Calculated properties

## BaHf2O5 in C2/m
r²SCAN with spin–orbit coupling results
bandgap (r2SCAN, SOC included): 4.09 eV

## K2ReI2Br4 in C2/m
r²SCAN+rVV10 results
per-atom electron population of the occupied K(3p) states: 6.0
K 3p-band center vs. VBM (occupied states): -12.89 eV
per-atom electron population of the occupied Re(5d) states: 5.3
Re 5d-band center vs. VBM (occupied states): -2.67 eV
per-atom electron population of the occupied I(5p) states: 5.4
I 5p-band center vs. VBM (occupied states): -1.53 eV

## Fe4Ir2InSi in P-4m2
DFT-r2SCAN results
mean atomic volume: 13.5 Å³/atom

## Ba6ZnRu2O12 in C2/m
DFT-r2SCAN results
magnetic moment: 0.00 μ_B/atom

## Ni5Si in Cmmm
DFT-r2SCAN results
elastic stiffness C11: 314 GPa
elastic stiffness C12: 190 GPa
elastic stiffness C13: 180 GPa
elastic stiffness C22: 299 GPa
elastic stiffness C23: 194 GPa
elastic stiffness C33: 308 GPa

## V2Rh5Pt5 in C2/m
DFT-r2SCAN results
ratio of absorption cross-section to particle volume for a small sphere suspended in water at wavelengths of 400 to 700 nm: 6.8 μm²/μm³
ratio of absorption cross-section to particle volume for a small sphere suspended in water at wavelengths of 700 to 1350 nm: 1.8 μm²/μm³

## Ti2Ni2AlSb in I-42d
DFT-r2SCAN results
per-atom electron population of the occupied Sb(5s) states: 1.6
Sb 5s-band center vs. VBM (occupied states): -10.08 eV
per-atom electron population of the occupied Sb(5p) states: 3.8
Sb 5p-band center vs. VBM (occupied states): -3.48 eV

## C13H14N3O4P in C2
r²SCAN+rVV10 shifted to the HSE06 gap results
refractive index n for 589 nm light polarised at 22° to the c axis: 1.57
nb(589 nm): 1.93
n (λ = 589 nm, E at 42° to a): 2.20

## In3CrS6 in R3
DFT-r2SCAN results
bulk modulus K: 87 GPa

## Pd9Cu2Sn in P4/mmm
DFT-r2SCAN results
density of electronic states at εF: 0.86 per eV per atom

## Ba3Nb2O5S2 in I4/mmm
DFT-r2SCAN results
ratio of absorption cross-section to particle volume for a small sphere suspended in water at wavelengths of 400 to 700 nm: 3.4 μm²/μm³
ratio of absorption cross-section to particle volume for a small sphere suspended in water at wavelengths of 700 to 1350 nm: 29 μm²/μm³

## SrBi2Te4 in R-3m
r²SCAN+rVV10 results
mean Bader effective charge QB of Sr: 1.44 e
mean Bader effective charge QB of Bi: 0.83 e
mean Bader effective charge QB of Te: -0.78 e

## Sr2ZrF8 in I-42m
DFT-r2SCAN results
pressure derivative of the band gap: 40.5 meV/GPa
computed volumetric deformation potential of the energy gap: -3.14 eV
computed direct band gap deformation potential ∂Eg,dir/∂ln V: -3.78 eV
hydrostatic bulk modulus: 77.6 GPa

## TiPdPtIn in F-43m
DFT-r2SCAN results
density of electronic states at εF: 0.78 per eV per atom

## Ni2PTe2 in P63/mmc
r²SCAN+rVV10 results
per-atom electron population of the occupied Ni(3d) states: 8.8
centroid of the occupied Ni 3d PDOS (EF = 0): -2.77 eV
per-atom electron population of the occupied P(3p) states: 3.6
centroid of the occupied P 3p PDOS (EF = 0): -4.74 eV
per-atom electron population of the occupied Te(5s) states: 1.9
centroid of the occupied Te 5s PDOS (EF = 0): -11.80 eV

## VNi6Al3 in P21/m
DFT-r2SCAN results
magnetic moment: 0.00 μ_B/atom

## Ti4Ru5Ge in P4/mmm
DFT-r2SCAN results
ħω_p: 3.36 eV
Fermi-surface rms average of vF: 6.26 ×10⁵ m/s
product of resistivity and mean free path: 29.1 ×10⁻¹⁶ Ω m²
min. plasma freq.: 0.97 eV
maximum plasma energy ħω_p: 4.06 eV
resistivity–mean free path product along the best axis: 20.1 ×10⁻¹⁶ Ω m²

## Y3CoSn2 in Pnma
DFT-r2SCAN results
per-atom electron population of the occupied Sn(5p) states: 3.3
centroid of the occupied Sn 5p PDOS (EF = 0): -2.25 eV

## NaPbMoF6 in P-31c
r²SCAN+U results
formation enthalpy: -2.78 eV atom⁻¹

## Ru2Si in Pnma
DFT-r2SCAN results
per-atom electron population of the occupied Ru(4d) states: 7.4
centroid of the occupied Ru 4d PDOS (EF = 0): -2.86 eV
per-atom electron population of the occupied Si(3p) states: 2.6
centroid of the occupied Si 3p PDOS (EF = 0): -4.54 eV

## RbNa2Bi in Pmmn
r²SCAN with spin–orbit coupling results
bandgap (r2SCAN, SOC included): 0.00 eV

## Ba2ZnNbO6 in Fm-3m
DFT-r2SCAN results
Zn magnetic moment: 0.09 Bohr magnetons
O magnetic moment: 0.16 Bohr magnetons

## La2Sn3Bi3 in Pmmm
r²SCAN+rVV10 results
per-atom electron population of the occupied Sn(5p) states: 2.4
centroid of the occupied Sn 5p PDOS (EF = 0): -2.61 eV
per-atom electron population of the occupied Bi(6s) states: 1.8
centroid of the occupied Bi 6s PDOS (EF = 0): -10.98 eV
per-atom electron population of the occupied Bi(6p) states: 3.1
centroid of the occupied Bi 6p PDOS (EF = 0): -2.76 eV

## C3H8NaO6P in P21/c
r²SCAN+rVV10 results
mean Bader effective charge QB of Na: 0.89 e
mean Bader effective charge QB of H: 0.26 e
mean Bader effective charge QB of C: 0.55 e
mean Bader effective charge QB of P: 3.36 e
mean Bader effective charge QB of O: -1.34 e